Simulation summary

Formula & Symmetry & Method & Ratio of absorption cross-section to particle volume for a small sphere suspended in water at wavelengths of 400 to 700 nm [μm²/μm³] & Ratio of absorption cross-section to particle volume for a small sphere suspended in water at wavelengths of 700 to 1350 nm [μm²/μm³] \\
\hline
Ag3IrBr8 & R-3m & r2SCAN+rVV10 & 5.8 & 8.6 \\
NiPd3Sb2 & Ibam & r2SCAN meta-GGA & 22 & 5.2 \\
Nb2PtGa & P4/mmm & r2SCAN meta-GGA & 16 & 3.8 \\
Sc3O2S2 & C2/m & r2SCAN meta-GGA & 5.7 & 18 \\
MgZr3N & C2/m & r2SCAN meta-GGA & 17 & 5.2 \\
Pd8BBi2 & C2/m & r2SCAN meta-GGA & 19 & 4.9 \\
Y3Au4Ge2Si2 & Immm & r2SCAN meta-GGA & 11 & 4.9 \\
CaLaTe2 & P4/mmm & r2SCAN+rVV10 & 6.0 & 24 \\
Cu2Si & Cm & r2SCAN meta-GGA & 13 & 3.7 \\
YMg2In & P4/mmm & r2SCAN meta-GGA & 19 & 6.9 \\
TaNbNiP & P21/m & r2SCAN meta-GGA & 11 & 4.1 \\
MgPt2In2 & Pmmn & r2SCAN meta-GGA & 30 & 3.4 \\